Calculations on the Si-F complex (substitutional Si and off-center substitutional F on two Mo sites) in cubic Mo in #229 (supercell, N_sites = 108) with DFT-r2SCAN (remark: this method missed its lab check on indium's pairs in Cu and Ag; may include binding to the vacancy beside F) yield a binding energy (of the most stable configuration found, positive if they attract) of 0.322 eV.